Within r2SCAN ΔSCF, the nearest metal to an H on metal at interstitial H (charge -1) in a-In–Ga–Zn–O with cation ratio In:Ga:Zn = 4:1:1 (remark: not checked against measurements; a learned potential made the glass; without the cell's charged background, about 0.2 eV higher per unit of positive charge; some sites include a lasting rearrangement of the glass; most sites probably have a lower form) is found to have an average Zn 2p binding energy shift for 5 sites occupied by Zn, with respect to the Zn average in the defect-free film of 0.02 eV, a Zn 2p binding energy minus its mean value in the defect-free film (minimum over 5 Zn sites) of -0.10 eV and a Zn 2p core-level shift (CLS) from the mean Zn 2p BE of the defect-free film, maximum across the 5 sites that are Zn of 0.13 eV.
Within RPBE//rev-vdW-DF2, surface-bound SiI2 on silicon-terminated TaSi2(10-12) (remark: the same calculation in rev-vdW-DF2 missed its lab check; some starts fell apart, so it may be short-lived) is found to have an energy of adsorption (negative = exothermic) of -1.35 eV and an energy of formation from HI(g), SiH4(g) and H2(g) of -1.38 eV.